Computed values

r2SCAN+U run on monoclinic Rb2Cu3CrF12 (C2/m, No. 12) finished: energy above hull = 20 meV/atom, density = 3.90 g/cm³
r2SCAN+U run on CeH2CP2O6 (C2/m) finished: electron mass (along a) = 21 m_e
r2SCAN+U run on trigonal Sr3Mn2FeO9 (P-3m1, No. 164) finished: nearest neighbours (Mn–O) = 1.87 Å, nearest neighbours (Fe–O) = 1.98 Å, nearest neighbours (Sr–O) = 2.72 Å
r2SCAN run on orthorhombic La3Ge3Si2 (Cmcm, No. 63) finished: mean Bader basin volume (La) = 23.8 Å³, mean Bader basin volume (Ge) = 25.5 Å³, mean Bader basin volume (Si) = 22.9 Å³
r2SCAN shifted to the HSE06 gap run on YSe2 (P21/c) finished: refractive index at 589 nm (nearly perpendicular to the ab plane) = 4.49, refractive index at 589 nm (at 3° from a) = 3.19, refractive index at 589 nm (along b) = 4.52
r2SCAN run on Y3Rh5B2 (P4/mbm) (remark: metallic, and in good metals electrons carry most of the heat) finished: bulk over shear modulus = 2.23, longitudinal sound speed = 5.38 km/s, transverse sound speed = 2.85 km/s, mean sound speed = 3.19 km/s, Debye temperature = 380 K, minimum lattice thermal conductivity = 0.99 W/(m K)
r2SCAN run on tetragonal CaAu4Al2 (I4/mmm, No. 139) finished: electrons per atom (filled shells, Au 5d) = 9.7, band centre from the Fermi level (filled shells, Au 5d) = -5.20 eV, electrons per atom (filled shells, Al 3p) = 2.6, band centre from the Fermi level (filled shells, Al 3p) = -4.23 eV
r2SCAN with spin–orbit coupling run on hexagonal BaCdOTe (P6_3mc, No. 186) finished: r2SCAN gap with the coupling = 1.93 eV
r2SCAN+rVV10 run on orthorhombic Ta2PdS5 (Cmcm, No. 63) finished: colour CIELAB (L*) = 64, colour CIELAB (a*) = 2, colour CIELAB (b*) = -4, colour CIELAB (C*) = 5
r2SCAN run on tetragonal CaCu2SiS4 (I-42m, No. 121) finished: volume = 19.6 Å³/atom
r2SCAN run on hexagonal LaZnSn (P-6m2, No. 187) finished: volume = 26.4 Å³/atom
r2SCAN run on hexagonal YbIr3B2 (P6/mmm, No. 191) finished: interband ε2 (3 eV) = 16, interband ε2 (5 eV) = 9.0